{"formula": "hydroxylated β-Ga2O3(010), with 5.8 terminal OH and 5.8 bridging OH per nm²", "case": "O atom (in C4H10GaO3; bonded to 2 O; accepting an H bond from O) of the adsorbed product of the step O-GaEt2* + O3 → O-GaEt(CH2CH2-OOOH)* (earlier: GaEt3 binds at O-H and loses Et as C2H6), coverage 0.73 per nm²", "xc": "HSE06 ΔSCF on r2SCAN+rVV10 geometries", "remark": "not checked against measurements; the product may have lower forms; less sure, as electrons probably drifted into a level that the hole pulls down", "core-level O 1s binding-energy shift (relative to O bonded to 2 O in gaseous O3) [eV]": -7.29}
{"formula": "AlN", "case": "Pt(Al), charge +1, spin 1, about C3v symmetry, nucleus: Pt with 4 N at 2.03 to 2.05 Å, part of the defect and with the most spin", "xc": "HSE06", "remark": "transition-metal guests' couplings missed their lab check; much of the isotropic part may be the PAW potential's error; the orbital term is left out, and may be large", "principal ¹⁹⁵Pt hyperfine value (smallest in size) [MHz]": -636, "principal ¹⁹⁵Pt hyperfine value (middle in size) [MHz]": -636, "principal ¹⁹⁵Pt hyperfine value (largest in size) [MHz]": -1350, "core-polarization part of the isotropic ¹⁹⁵Pt hyperfine coupling [MHz]": -758}
{"formula": "bare θ-TaN(0001), ending in Ta", "case": "ordered monolayer of the amine C6H7N (R-NH2 → RNH2*, R = phenyl), 3.36 molecules per nm², 1 per cell", "xc": "rev-vdW-DF2", "remark": "this kind of calculation missed its lab check; a ring has leant over, and binds through its carbons", "monolayer thickness (from the uncoated surface's top atom to the molecules', not counting H) [Å]": 3.8}
{"formula": "anatase (TiO₂)", "case": "Mo(Ti)", "xc": "HSE06", "zero phonon line (hole capture at charge +1) [eV]": 2.81, "relaxation energy (hole capture at charge +1) [eV]": 0.97, "mean phonon energy (hole capture at charge +1) [meV]": 86, "lower bound on the Huang Rhys factor (hole capture at charge +1)": 11.3, "classical barrier to nonradiative capture (hole capture at charge +1) [eV]": 0.87, "emission peak if radiative (hole capture at charge +1) [eV]": 1.84}